Computed values

DFT (PBEsol) predicts that the band of the N-H stretch of NH2 bonded to Hf and Si (the higher in wavenumber of 2 such; one mode per cell) at the reacting site after the step N-H* + HfCl4 → N-HfCl3* + HCl on (101)-oriented alpha-cristobalite SiO2 with 4.9 surface NH2 sites per nm² (1.6 nm² cell) (remark: not checked against measurements; one of several forms of this termination; the product may have lower forms; rough, from few k-points) has an infrared intensity per cell, sum of the two in-plane polarizations of 36 km/mol.
DFT (PBEsol) gives the band of the Si-H stretch of SiH bonded to four Si (one mode per cell) at the reacting site after the step BH3(g) → BH2* + H* (at an adatom and the nearest rest atom (bare Si and bare Si)) on clean Si(111)-2×2 with adatoms (1.5 nm² cell) (remark: not checked against measurements; the product may have lower forms) an infrared band strength per cell for out-of-plane polarisation of 49 km/mol.
r2SCAN+rVV10 predicts that the band of the bend of OH bonded to two Hf (the 3rd highest in wavenumber of 3 such; 2 modes per cell) at the reacting site before the step O-H* + SiMe3(NMe2) → O-SiMe3* + HNMe2 on hydroxylated monoclinic HfO2(001), with 7.6 bridging OH per nm² (1.1 nm² cell) (remark: not checked against measurements; less sure, as it couples to atoms that were held) has an infrared band strength per cell for out-of-plane polarisation of 45 km/mol.
r2SCAN+rVV10 predicts that the band of the bend of SiH bonded to two Ge (mixed with the bend of H bonded to two Si; the lower in wavenumber of 2 such; one mode per cell) at the reacting site after the step Cl* + H* → HCl(g) (with both atoms from the first of two neighbouring top atoms that aren't dimerised (SiH-Cl and SiH-H); each site atom also has an outer H) on otherwise H-covered Ge(001)-2×1, with its top layer of Si (2.6 nm² cell) (remark: not checked against measurements; this method's intensities are noisy on Si and Ge, and weak ones by twofold or more; the product may have lower forms) has an infrared band strength per cell for out-of-plane polarisation of 0.6 km/mol.
r2SCAN+rVV10 gives the band of the O-H stretch of hydrogen-bonded OH bonded to Si (12 modes per cell) on 4H-SiC(0001):OH (1 OH per top Si) (1.0 nm² cell) (remark: not checked against measurements; an idealized termination) an infrared band strength per cell for out-of-plane polarisation of 140 km/mol.
rev-vdW-DF2 gives the band of the bend of OH bonded to two Al (the lower in wavenumber of 2 such; 5 modes per cell) on hydroxylated α-Al2O3(0001), with 15.3 bridging OH per nm² (1.4 nm² cell) (remark: not checked against measurements) an infrared band strength per cell for out-of-plane polarisation of 4.9 km/mol.
rev-vdW-DF2 predicts that the band of the rock of CH3 bonded to N (the 2nd highest in wavenumber of 3 such; one mode per cell) at the reacting site before the step NMe2* + H* → HNMe2 (earlier: HNMe2 dissociates at a bond to H) on Ru(0001) (clean) (1.0 nm² cell) (remark: not checked against measurements) has an infrared band strength per cell for out-of-plane polarisation of 0.0 km/mol.
r2SCAN+rVV10 predicts that the band of the Mo-N stretch of N bonded to Mo and Si (mixed with the twist of NH2 bonded to two Si; one mode per cell) at the reacting site after the step N-H* + MoCl5 → N-MoCl4* + HCl on β-Si3N4(0001) with 6.0 NH2/nm² and 6.0 NH/nm² (1.5 nm² cell) (remark: not checked against measurements; the product may have lower forms) has an infrared band strength per cell for out-of-plane polarisation of 140 km/mol.
DFT (PBEsol) predicts that the band of the bend of NH bonded to Al and Mo (mixed with the antisymmetric Mo-O stretch of O bonded to Mo; one mode per cell) at the reacting site after the step N-H* + MoO2Cl2 → N-MoO2Cl* + HCl on AlN(10-10), with one NH2 on each top Al and one H on each top N (0.9 nm² cell) (remark: not checked against measurements; the product may have lower forms; rough, from few k-points) has an infrared intensity per cell, sum of the two in-plane polarizations of 71 km/mol.